Computed values

Task: estimate the LAK ΔSCF on r²SCAN geometries result for a Ga atom (neighbours O at 1.91, 1.92, 1.94, 1.95 and 1.99 Å; nearest metal Ga at 2.92 Å; 2.41 Å from the defect) at interstitial H (charge +1; as a hydroxyl; nearest metals Ga at 2.4 Å, Ga at 2.4 Å, Ga at 2.7 Å, Ga at 2.8 Å and Ga at 3.0 Å) in amorphous In-Ga-O with In:Ga = 1:2 (remark: not checked against measurements; a learned potential made the glass; includes a lasting rearrangement of the glass; without the cell's charged background, about 0.2 eV higher per unit of positive charge).
Answer: Ga 2p core-level shift (CLS) from the mean Ga binding energy in the pristine film -0.10 eV

Task: estimate the r2SCAN result for Mn at the Σ7 (0001) twist grain boundary in hcp Ru (solute coverage of one atom per 1.33 nm²) (remark: not checked against measurements).
Answer: FS segregation energy with the solute in its most stable site on either fracture surface, substitutional site in bulk Ru as zero (negative = bound) -0.70 eV

Q: What does harmonic transition-state theory on r²SCAN+rVV10//rev-vdW-DF2 give for the reaction Ni(EtCp)* + H* → Ni* + EtCpH* on Ni(111) (EtCpH: 1-ethylcyclopentadiene) (remark: the same calculation in rev-vdW-DF2 missed its lab check on barriers; only an estimate, as no saddle converged)?
A: The log10 k_fwd (s⁻¹ per site, unit coverages) at 200 °C is -1.7, the log10 k_fwd (s⁻¹ per site, unit coverages) at 300 °C is 0.9, the log10 k_fwd (s⁻¹ per site, unit coverages) at 400 °C is 2.7 and the lg(k_rev/s⁻¹) at 300 °C, site-normalised, unit coverages is 10.4.

Task: estimate the ωB97M-V//ωB97X-D3(BJ) result for ReI⁻ formation by gas-phase elimination of atomic I from ReI2⁻ (remark: not checked against measurements).
Answer: reaction energy for dissociation at 0 K 3.81 eV

Task: estimate the r2SCAN result for an O atom (bonded to 2 In and 1 Zn; 3.18 Å from the defect) at interstitial H (charge -1; as a hydroxyl; nearest metals Zn at 2.4 Å, Ga at 2.7 Å, In at 2.8 Å, In at 2.9 Å and Zn at 3.3 Å) in a-InGaZnO4 (remark: such values missed their lab check; a learned potential made the glass; metals trap two of the electrons, and in HSE06 such forms are almost never as stable as charge +1; includes a lasting rearrangement of the glass).
Answer: nuclear quadrupole coupling constant C_Q of ¹⁷O 4.75 MHz and asymmetry parameter η of the electric field gradient tensor 0.53

Task: estimate the scalar-relativistic LDA result for a free pair of neutral fluorine and magnesium atoms (lowest electronic state found, relative to the separated-atom limit) (remark: not checked against measurements).
Answer: interaction potential at an internuclear distance of 0.1 Å 8207.0 eV, interaction potential at an internuclear distance of 0.15 Å 4252.6 eV, interaction potential at an internuclear distance of 0.2 Å 2570.0 eV, interaction potential at an internuclear distance of 0.25 Å 1669.4 eV, interaction potential at an internuclear distance of 0.3 Å 1117.7 eV and interaction potential at an internuclear distance of 0.35 Å 765.2 eV

Task: estimate the r²SCAN+rVV10 result for TaCl5 adsorbed on Si0.5Ge0.5(100)-(2×1), with one H on each dimer atom (coverage 0.82 per nm², intact) (remark: one random arrangement of the alloy).
Answer: minimum Ta-H distance between adsorbate Ta and surface H 1.99 Å and maximum change in Ta–Cl bond length upon adsorption 0.062 Å

Task: estimate the rev-vdW-DF2 result for the band of the Ge-H stretch of GeH bonded to three Si (one mode per cell) at the reacting site after the step Cl* + H* → HCl(g) (with one atom from each of two neighbouring top atoms that aren't dimerised (SiH-Cl and GeH-H); each site atom also has an outer H) on (001) face of silicon (2×1 structure, rest of the surface covered with H) (2.4 nm² supercell) (remark: not checked against measurements; the product may have lower forms).
Answer: infrared intensity per cell for polarization perpendicular to the surface 24 km/mol

Task: estimate the r²SCAN + transition-state theory result for hydrogen interstitial (H_i) in a-In-Ga-Zn-O with In:Ga:Zn = 1:1:2 (162-atom supercell, sample 7) (remark: a learned potential made the glass; not checked against measurements).
Answer: hydrogen/deuterium diffusion coefficient ratio, D_H/D_D, at 100 °C 1.2, hydrogen/deuterium diffusion coefficient ratio, D_H/D_D, at 200 °C 1.2, hydrogen/deuterium diffusion coefficient ratio, D_H/D_D, at 300 °C 1.2 and hydrogen/deuterium diffusion coefficient ratio, D_H/D_D, at 400 °C 1.2

Task: estimate the r²SCAN+rVV10 result for restructured clean m-HfO2(001) after adsorption of 11.4 HBr molecules per nm² (surface unit cell of 1.05 nm²) (remark: a rebuilt layer, which a real surface needn't reach; from a provisional projection).
Answer: mean ICOHP of the intact Hf–O back bonds before modification, for surface Hf bonded to 1 Br of the added atoms -5.30 eV and ICOHP_avg,after of retained Hf–O back bonds for surface Hf coordinated by 1 added Br -4.58 eV

Task: estimate the LAK on r²SCAN geometries result for an O atom (bonded to 2 In and 2 Zn; 3.64 Å from the defect) at an O vacancy holding one H (charge +1; as H on metal; the missing O was bonded to 4 In; nearest metals In at 2.0 Å, In at 2.3 Å, In at 2.5 Å, In at 2.7 Å and In at 3.6 Å) in amorphous mixed oxide of indium, gallium and zinc in the atomic proportions 2:1:1 (remark: such values missed their lab check; a learned potential made the glass).
Answer: nuclear quadrupole coupling constant C_Q of ¹⁷O -2.85 MHz

Task: estimate the HSE06 on r²SCAN geometries result for an O atom (bonded to 2 In and 1 Ga; 3.32 Å from the defect) at interstitial H (charge +1; as a hydroxyl; nearest metals In at 2.6 Å, Zn at 2.6 Å, In at 2.7 Å, In at 2.8 Å and Ga at 3.2 Å) in amorphous In-Ga-Zn oxide (In:Ga:Zn = 4:1:1) (remark: such values missed their lab check; a learned potential made the glass).
Answer: nuclear quadrupole coupling constant C_Q of ¹⁷O 5.34 MHz